| Compound | Case | Theory | Remark | Result |
|---|---|---|---|---|
| bare TiSi2 (001) substrate (C54 phase) | surface Ti atom (bonded to 8 Si, and to Cl of the adsorbate; 0.1 Å above the adsorbate-free surface's top heavy atom; one of 2 alike) beside intact adsorbed WCl5, adsorbate coverage of 0.64 per nm² | PBEsol ΔSCF on r2SCAN+rVV10 geometries | its lab check passed, but had no case like this; the thin slab distorts; the surface is metastable, as it has a lower form; its calibration, in a metal, may not carry over; at best metastable, as a reacted form is lower | Ti 2p3/2 core-level binding energy relative to E_F (calibrated against one experimental peak) 454.00 eV |
| W(100) surface carrying 15.0 adsorbed fluorine atoms per nm², with no termination before adsorption | in-plane supercell area: 0.80 nm2 | rev-vdW-DF2//r2SCAN+rVV10 | r2SCAN+rVV10 missed its lab check on level shifts; r2SCAN+rVV10's magnetism here may be an artefact | work function Φ 6.49 eV; ΔWF vs. unmodified surface 1.91 eV |
| alpha-cristobalite SiO2 (101) surface carrying 4.9 × 10¹⁴ single silanols/cm² | those unreacted O-H bonds that were held in place (2 per cell) around the step O-HfCl3* + glycol → O-HfCl2(OCH2CH2OH)* + HCl (earlier: HfCl4 binds at O-H and loses Cl as HCl), slab model with a cell area of 1.6 nm² | finite-field PBEsol | not checked against measurements; another conformer than in r2SCAN+rVV10; the product may have lower forms; each bond is taken as a local mode | combined infrared band strength of their stretches following the step, for polarisation normal to the surface 22 km/mol |
| chemisorbed B on ferromagnetic Ni(111) | 2.1 B atoms per nm², energetically preferred site | rev-vdW-DF2 | - | maximum host-atom displacement 0.07 angstrom; elastic strain energy stored in the host lattice 0.08 eV |
| clean Si(001)-2x1 with its in-plane lattice constant changed by −1.5% | reaction Sb (adatom) + Si (top layer) → Sb (top layer) + Si (adatom) (an adatom's exchange into the top layer), 2.29 nm² simulation cell | RPBE//r2SCAN+rVV10 | not checked against measurements | reaction energy -0.25 eV |
| hydroxylated α-Al2O3(0001) (15.3 bridging OH/nm²) | surface O atom (bonded to 2 Al, and to N of the adsorbate; accepting an H bond from O; level with the adsorbate-free surface's top heavy atom) beside reacted atomic N (turned into NH (with H from the slab, on O)), adsorbate coverage of 0.73 per nm² | r2SCAN on r2SCAN+rVV10 geometries | other products may be lower | ground-state QTAIM charge of O -0.98 e; Bader atomic charge q(O) in the core-hole final state, hole charge counted -0.58 e; on-site spin magnetic moment μ_s of O (ground state, no core hole) 0.18 Bohr magnetons; local spin moment m_s(O) with the core hole present 0.06 Bohr magnetons |
| reaction Zr(cyclo[C(CH2)CHCHCHCH])* → Zr* + cyclo[C(CH2)CHCHCHCH]* on Al-terminated D023-ZrAl3(110) | - | harmonic transition-state theory on rev-vdW-DF2 | this method missed its lab check on barriers; a much lower path may exist | log10(k_1/s⁻¹), forward step, T = 200 °C -13.9; log10(k_1/s⁻¹), forward step, T = 300 °C -9.3; log10(k_1/s⁻¹), forward step, T = 400 °C -6.0; log10 of the reverse reaction rate per site in s⁻¹ at unit coverages and 300 °C 7.2 |
| diffusion of the B interstitial or interstitialcy along the Σ9 (221)[1-10] symmetric tilt grain boundary in diamond-cubic Si | charge state q = 0 | DFT (PBEsol) | not checked against measurements; a filled level lies in the conduction band, so the defect's own charge may not be the cell's | lowest-direction migration energy relative to bulk 0.51 eV; migration barrier in the easiest direction minus the bulk's, plus the segregation energy -0.32 eV |
| densified glassy SiO2 with a single Co interstitial | for q = 0, averaged over cells with only the lowest-energy site of each counted | r2SCAN meta-GGA | this method missed its lab check; the glass is a bond-switching model | distance between Co and the closest atom 1.83 angstrom |
| amorphous Ga-Zn oxide (Ga:Zn = 1:2) | O atom (bonded to 4 Zn; 3.72 Å from the defect) at an O vacancy (charge 0; the missing O was bonded to 1 Ga and 3 Zn; nearest metals Zn at 1.4 Å, Ga at 1.7 Å, Zn at 1.9 Å, Zn at 2.4 Å and Zn at 3.4 Å) | r2SCAN meta-GGA | such values missed their lab check; a learned potential made the glass | C_Q(¹⁷O) 2.20 MHz; η_Q 0.56 |
| gaseous SnMe(OMe)2 | name: dimethoxo(methyl)tin | binary-encounter-Bethe (BEB) theory on G0W0 levels//ωB97X-D3(BJ) | not checked against measurements | ionization rate constant K_iz for Maxwellian electrons at T_e = 2 eV 5.1e-16 m³/s; ionization rate constant K_iz for Maxwellian electrons at T_e = 3 eV 3.8e-15 m³/s; ionization rate constant K_iz for Maxwellian electrons at T_e = 5 eV 2.4e-14 m³/s; ionization rate constant K_iz for Maxwellian electrons at T_e = 10 eV 1.2e-13 m³/s |
| ferroelectric strontium bismuth tantalate | platinum replacing tantalum (PtTa) | HSE06 hybrid DFT | spin-orbit coupling matters here, and is left out; less sure for a partly filled d or f shell; the host's gap is unsure | ε(+/0) − E_v 0.70 eV; donor ionization energy (+/0) 3.06 eV; acceptor ionization energy (0/−) 0.99 eV; E_c − ε(0/−) 2.76 eV |
| amorphous In-Ga-Zn-O (In:Ga:Zn = 3:1:1) | Ga atom (bonded to 4 O; 3.55 Å from the defect) at interstitial H (charge -1; as a hydroxyl; nearest metals In at 2.7 Å, In at 2.7 Å, In at 2.7 Å, In at 2.8 Å and Ga at 3.1 Å) | r2SCAN meta-GGA | such values missed their lab check; a learned potential made the glass; metals trap two of the electrons, and in HSE06 such forms are almost never as stable as charge +1; includes a lasting rearrangement of the glass; the sign means little, as η is near 1 | ⁷¹Ga C_Q 11.2 MHz; η_Q 0.92 |
| reaction Pt(CH3)3Cp(g) + 71/4 O3(g) → Pt(s) + 8 CO2(g) + 21/4 H2(g) + 71/4 O2(g) + 7/4 H2O(g) | - | r2SCAN+rVV10//rev-vdW-DF2 | this method missed its lab check, putting depositions too far uphill | ΔE_rxn (electronic) -67.80 eV; Gibbs free energy change at 200 °C for gaseous reactants and products each at 1 bar -77.22 eV; Gibbs free energy change at 300 °C for gaseous reactants and products each at 1 bar -79.06 eV; Gibbs free energy change at 400 °C for gaseous reactants and products each at 1 bar -80.88 eV |
| reaction Si3H8* → SiH3SiHSiH3* + H* on Si-terminated NiSi2(111) precovered with 7.8 CO per nm² | periodic surface cell of 1.15 square nanometres | harmonic transition-state theory on optB88-vdW//rev-vdW-DF2 | the same calculation in rev-vdW-DF2 missed its lab check on clean surfaces' barriers; the surface itself rearranges; the layer rearranges into a lower form than its reference; an adsorbed state may be short-lived; the layer has a lower arrangement that the search missed; counts from the reactant's rearranged layer; the top may be too high, as its layer is in a higher form than the reactant's; the layer is metastable | log10(k_1/s⁻¹), forward step, T = 200 °C 6.5; log10(k_1/s⁻¹), forward step, T = 300 °C 7.4; log10(k_1/s⁻¹), forward step, T = 400 °C 8.1 |
| monoclinic hafnium oxide | titanium replacing hafnium neighboring barium replacing hafnium (TiHf–BaHf), charge -1, spin 1/2, about C1 symmetry, nucleus: Hf with 7 O at 1.98 to 2.31 Å, 2.23 Å from the atom with the most spin | PBEsol on HSE06 geometries | this charge is never the stable one | Voronoi spin population of the atom -0.009 electrons |